DFT-r2SCAN run on Zr5Ni4Al (P4/m) finished: crystallographic density Dx = 7.01 g/cm^3, energy relative to competing phases = 15 meV per atom, cohesive energy = 5.53 eV per atom, N(EF) = 0.59 per eV per atom
DFT-r2SCAN run on SrAuIn3 (I4mm) finished: ΔHf = -0.56 eV per atom
r2SCAN+rVV10 run on MnCoPt2 (P4/mmm) finished: site magnetic moment (max.) = 3.91 μ_B, magnetisation μ0M = 0.00 T, magnitude of the spin polarization at the Fermi level = 0.0 %, min(E_non-FM) − EFM = -98 meV per magnetic atom
DFT-r2SCAN run on La2Ni2O5 (Pbam) finished: ΔHf = -2.52 eV per atom
DFT-r2SCAN run on EuRh5InAs2 (P4/mmm) finished: mean atomic volume = 16.8 A^3/atom
PBEsol+U+V run on Cu2CoO3 (Pmmn) finished: d-orbital contribution to the valence band maximum from PBEsol+U+V = 17 %, mean linear-response U = 7.28 eV, metal–ligand Hubbard ⟨V⟩ (LR) = 0.71 eV
DFT-HSE06 run on Al4P2Se3 (Cc) finished: mean atomic volume = 23.2 A^3/atom
DFT-r2SCAN run on TaV2H (P63/mmc) finished: mean atomic volume = 12.0 A^3/atom
r2SCAN+U run on HgFeF3 (C2/m) finished: crystallographic density Dx = 5.03 g/cm^3, energy relative to competing phases = 413 meV per atom
r2SCAN+U run on CdFeF4 (I41md) finished: site magnetic moment (max.) = 3.49 μ_B, magnetisation μ0M = 0.00 T, min(E_non-FM) − EFM = -8.7 meV per magnetic atom
r2SCAN linear response run on Sr2CrRuO6 (R-3), transition: Curie finished: linear-response Curie–Weiss temperature ΘCW = -849 K, energy width of the spin-wave dispersion from a linear-response (LR) calculation = 164 meV
DFT-r2SCAN run on Hf5NiOs4 (P4/mmm) finished: crystallographic density Dx = 16.84 g/cm^3, energy relative to competing phases = 30 meV per atom, cohesive energy = 7.58 eV per atom, N(EF) = 0.23 per eV per atom
DFT-r2SCAN run on YbPdZn (Pnma) finished: ΔHf = -0.73 eV per atom
DFT-PBEsol run on LaIr3B2 (P6/mmm) finished: total magnetic moment per atom = 0.00 μB/atom
DFT-HSE06 run on CsZn2InF6 (Fm-3m) finished: theoretical Eg^dir = 4.96 eV
DFT-r2SCAN run on CaRuRhP2 (P4/nmm) finished: elastic shear modulus = 77 GPa, elastic modulus = 189 GPa